First-principles data

HSE06 gives Al on Ga's site with added H near the interface of amorphous SiO2 on amorphous InGaZnO4 (0.3 Å into the amorphous InGaZnO4 from interface 1) (remark: one site in one model; not checked against measurements) an E$_{reaction}$ (passivation, H$_{2}$ reservoir) at E$_{F}$ = E$_{midgap}$ of amorphous InGaZnO$_{4}$, negative for exothermic of -2.10 eV.
r2SCAN gives a •C≡Si3 center with H added close to the SiO$_{2}$/4H-SiC{0001} interface (0.9 Å into the 4H-SiC from its (000-1) carbon-face interface with SiO$_{2}$ (interface 2)) (remark: one site in one model; a lower structure may be missing; the same calculation in HSE06 missed its lab check) an energy of the passivation reaction with atoms taken from or returned to H$_{2}$ molecules, for a Fermi level in the middle of the 4H-SiC band gap (negative when exothermic) of -2.04 eV.
HISS gives an O dangling bond (backed by one Si) with added H near the interface of SiO2 on Si(001) (4.0 Å into the a-SiO$_{2}$ from interface 1) (remark: one site in one model; a lower structure may be missing; the same calculation in HSE06 missed its lab check) a ΔE$_{pass}$ (molecular H$_{2}$ reference, E$_{F}$ at Si midgap, negative if exothermic) of -1.97 eV.
HSE06 predicts that V_O + H near the interface of a-Al$_{2}$O$_{3}$ on bixbyite In$_{2}$O$_{3}$(001) (in bixbyite In$_{2}$O$_{3}$, 0.0 Å from interface 1) (remark: one site in one model; the passivant doesn't stay bonded at the defect; a nearby site is lower; a lower state of another sort isn't counted; not checked against measurements) has a defect passivation energy for atom exchange with H$_{2}$ molecules at a mid-gap Fermi level in bixbyite-type In$_{2}$O$_{3}$ (negative when exothermic) of -1.31 eV.
HSE06 gives oxygen-vacancy–hydrogen complex near the interface of an amorphous Al$_{2}$O$_{3}$ film on amorphous InGaZnO$_{4}$ (1.2 Å into the a-Al$_{2}$O$_{3}$ from interface 1) (remark: one site in one model; includes a wider rearrangement of the stack; a lower structure may be missing; the passivant doesn't stay bonded at the defect; not checked against measurements) an E$_{reaction}$ (passivation, H$_{2}$ reservoir) at E$_{F}$ = E$_{midgap}$ of amorphous InGaZnO$_{4}$, negative for exothermic of -2.15 eV.
r2SCAN predicts that Sn_Ga with added H near the a-Al$_{2}$O$_{3}$/a-InGa$_{3}$Zn$_{2}$O$_{8}$ interface (6.3 Å into the a-InGa$_{3}$Zn$_{2}$O$_{8}$ from interface 1) (remark: one site in one model; includes a wider rearrangement of the stack; its depth differs with its charge; not checked against measurements) has an E$_{reaction}$ (passivation, H$_{2}$ reservoir) at E$_{F}$ = E$_{midgap}$ of amorphous InGa$_{3}$Zn$_{2}$O$_{8}$, negative for exothermic of -1.60 eV.
r2SCAN gives a near-interface N dangling-bond defect (N bonded to two Si) with additional H in Si$_{4}$O$_{5}$N$_{2}$/Si(001) (4.5 Å into the a-Si$_{4}$O$_{5}$N$_{2}$ from interface 2) (remark: one site in one model; a lower structure may be missing; not checked against measurements) a ΔE$_{pass}$ (molecular H$_{2}$ reference, E$_{F}$ at Si midgap, negative if exothermic) of -1.65 eV.
r2SCAN predicts that Sn_Ga with added H near the a-HfO$_{2}$/a-InGa$_{3}$Zn$_{2}$O$_{8}$ interface (6.3 Å into the a-InGa$_{3}$Zn$_{2}$O$_{8}$ from interface 1) (remark: one site in one model; not checked against measurements) has an E$_{reaction}$ (passivation, H$_{2}$ reservoir) at E$_{F}$ = E$_{midgap}$ of amorphous InGa$_{3}$Zn$_{2}$O$_{8}$, negative for exothermic of -1.43 eV.
HSE06 gives an N dangling bond (backed by two Si) with added H near the interface of SiO2 on Si3N4 (4.4 Å into the a-Si$_{3}$N$_{4}$ from interface 1) (remark: one site in one model; a lower structure may be missing; not checked against measurements) an E$_{reaction}$ (passivation, H$_{2}$ reservoir) at E$_{F}$ = E$_{midgap}$ of amorphous Si$_{3}$N$_{4}$, negative for exothermic of -1.69 eV.
r2SCAN predicts that a Si dangling bond (backed by two Si and one O) with added H near the interface of HfO2/nitrided SiO2 on Si(001) (0.4 Å inside the Si from interface 4, where its bottom (001) surface meets SiO$_{2}$) (remark: one site in one model; a lower structure may be missing; the same calculation in HSE06 missed its lab check) has a ΔE$_{pass}$ (molecular H$_{2}$ reference, E$_{F}$ at Si midgap, negative if exothermic) of -1.33 eV.
HISS gives a Si DB (back bonds: 2 Si, 1 O) + H near the Al$_{2}$O$_{3}$/Si(001) interface (0.6 Å inside the Si from interface 2, where its bottom (001) surface meets Al$_{2}$O$_{3}$) (remark: one site in one model; a lower structure may be missing; the same calculation in HSE06 missed its lab check) a ΔE$_{pass}$ (molecular H$_{2}$ reference, E$_{F}$ at Si midgap, negative if exothermic) of -1.31 eV.
HISS predicts that Hf_In with added H near the a-HfO$_{2}$/a-In$_{3}$GaZn$_{2}$O$_{8}$ interface (3.1 Å into the a-In$_{3}$GaZn$_{2}$O$_{8}$ from interface 1) (remark: one site in one model; not checked against measurements) has an E$_{reaction}$ (passivation, H$_{2}$ reservoir) at E$_{F}$ = E$_{midgap}$ of amorphous In$_{3}$GaZn$_{2}$O$_{8}$, negative for exothermic of -1.48 eV.
r2SCAN gives Sn_In with added H near the a-Al$_{2}$O$_{3}$/a-In$_{3}$GaZn$_{2}$O$_{8}$ interface (2.4 Å into the a-In$_{3}$GaZn$_{2}$O$_{8}$ from interface 1) (remark: one site in one model; not checked against measurements) an E$_{reaction}$ (passivation, H$_{2}$ reservoir) at E$_{F}$ = E$_{midgap}$ of amorphous In$_{3}$GaZn$_{2}$O$_{8}$, negative for exothermic of -1.50 eV.
HISS predicts that an O vacancy with added H near the interface of Al2O3 on GaN(0001) (GaN(0001)/a-Al$_{2}$O$_{3}$, Ga face, interface 1, distance 0.8 Å into a-Al$_{2}$O$_{3}$) (remark: one site in one model; a lower structure may be missing; not checked against measurements) has a passivation reaction energy relative to H$_{2}$ molecules, with the Fermi level at GaN midgap (negative if exothermic) of -0.78 eV.
HSE06 gives near-interfacial V_O defect containing 2 added H atoms, a-Al$_{2}$O$_{3}$ on a-InGaZn$_{4}$O$_{7}$ (2.2 Å into the a-InGaZn$_{4}$O$_{7}$ from interface 1) (remark: one site in one model; a lower structure may be missing; the passivant doesn't stay bonded at the defect; includes a wider rearrangement of the stack; not checked against measurements) an E$_{reaction}$ (passivation, H$_{2}$ reservoir) at E$_{F}$ = E$_{midgap}$ of amorphous InGaZn$_{4}$O$_{7}$, negative for exothermic of -2.45 eV.
r2SCAN+rVV10 predicts that a complex of added H and an O dangling bond (two Al nearest neighbors) in the vicinity of the a-Al$_{2}$O$_{3}$/single-layer MoS$_{2}$ interface (1.2 Å into the a-Al$_{2}$O$_{3}$ from interface 1) (remark: one site in one model; a lower structure may be missing; not checked against measurements) has a passivation reaction energy (negative if exothermic) exchanging atoms with H2 molecules (Fermi level at mid-gap of monolayer MoS2) of -2.22 eV.
HISS gives an O vacancy with added 2 H near the interface of orthorhombic Hf0.5Zr0.5O2(100) on amorphous SiO2 (depth into orthorhombic Hf$_{0.5}$Zr$_{0.5}$O$_{2}$ from interface 1: 0.7 Å) (remark: one site in one model; the passivant doesn't stay bonded at the defect; its depth differs with its charge; not checked against measurements) a passivation reaction energy (negative if exothermic) exchanging atoms with H2 molecules (Fermi level at mid-gap of orthorhombic Hf0.5Zr0.5O2) of -0.79 eV.
r2SCAN predicts that W_Ga with added H near the a-HfO$_{2}$/a-InGaZnO$_{4}$ interface (2.8 Å into the a-InGaZnO$_{4}$ from interface 1) (remark: one site in one model; includes a wider rearrangement of the stack; an unsure charge correction; not checked against measurements) has an E$_{reaction}$ (passivation, H$_{2}$ reservoir) at E$_{F}$ = E$_{midgap}$ of amorphous InGaZnO$_{4}$, negative for exothermic of -2.26 eV.
HSE06 predicts that oxygen-vacancy–hydrogen complex near the interface of an amorphous Al$_{2}$O$_{3}$ film on amorphous SiO$_{2}$ (0.6 Å into the a-Al$_{2}$O$_{3}$ from interface 1) (remark: one site in one model; includes a wider rearrangement of the stack; not checked against measurements) has an E$_{reaction}$ (passivation, H$_{2}$ reservoir) at E$_{F}$ = E$_{midgap}$ of amorphous Al$_{2}$O$_{3}$, negative for exothermic of -2.18 eV.
HSE06 gives Hf on In's site with added H near the interface of amorphous HfO2 on amorphous In2O3 (3.0 Å into the amorphous In2O3 from interface 1) (remark: one site in one model; includes a wider rearrangement of the stack; not checked against measurements) an E$_{reaction}$ (passivation, H$_{2}$ reservoir) at E$_{F}$ = E$_{midgap}$ of amorphous In$_{2}$O$_{3}$, negative for exothermic of -2.63 eV.
HISS predicts that an N dangling bond (backed by three Ga) with added H near the interface of Al2SiO5 on GaN(0001) (1.2 Å into the GaN from interface 2, the N face, (000-1), of GaN against Al2SiO5) (remark: one site in one model; a lower structure may be missing; not checked against measurements) has a passivation reaction energy relative to H$_{2}$ molecules, with the Fermi level at GaN midgap (negative if exothermic) of -2.62 eV.
r2SCAN predicts that a Ge dangling bond (backed by three Ge) with added H near the interface of GeO2 on Ge(001) (model 2) (0.0 Å deep in Ge, measured from interface 2) (remark: one site in one model; a lower structure may be missing; not checked against measurements) has a ΔE$_{pass}$ (molecular H$_{2}$ reference, E$_{F}$ at Ge midgap, negative if exothermic) of -0.40 eV.
r2SCAN+rVV10 gives an O vacancy with added 2 H near the interface of amorphous HfO2 on monolayer WSe2 (2.0 Å into the amorphous HfO2 from interface 1) (remark: one site in one model; the defect moves or rebonds away from this site; includes a wider rearrangement of the stack; a lower structure may be missing; not checked against measurements) a passivation reaction energy (negative if exothermic) exchanging atoms with H2 molecules (Fermi level at mid-gap of monolayer WSe2) of -0.57 eV.
HISS gives oxygen-vacancy–hydrogen complex near the interface of an amorphous HfO$_{2}$ film on amorphous InGaZn$_{4}$O$_{7}$ (0.1 Å into the a-InGaZn$_{4}$O$_{7}$ from interface 2) (remark: one site in one model; a lower structure may be missing; the passivant doesn't stay bonded at the defect; includes a wider rearrangement of the stack; its depth differs with its charge; not checked against measurements) an E$_{reaction}$ (passivation, H$_{2}$ reservoir) at E$_{F}$ = E$_{midgap}$ of amorphous InGaZn$_{4}$O$_{7}$, negative for exothermic of -2.22 eV.